{"formula": "O solute at the CSL-matched Cu(111)‖W(110) interface", "case": "one solute atom per 1.11 nm², matched at 10:8 surface cells, rotated by 5.3°, W strained by -0.3% and -2.3%", "xc": "DFT (r2SCAN)", "remark": "not checked against measurements; an idealized interface, with no sites tried inside the W", "lowest segregation energy, referenced to an interstitial site in bulk Cu (negative values favour segregation) [eV]": -1.50}
{"formula": "O at the coincidence interface of Cu(111) with two sheets of 2H-MoS2", "case": "substituting on the most open Cu site, one solute atom per 1.04 nm², matched at 19:12 surface cells, rotated by 6.6°, MoS2 strained by -0.2% and -0.2%", "xc": "r2SCAN+rVV10", "remark": "not checked against measurements; an idealized interface, with no sites tried inside the MoS2", "segregation energy from interstitial solution in bulk copper (negative when the solute is bound) [eV]": -0.90}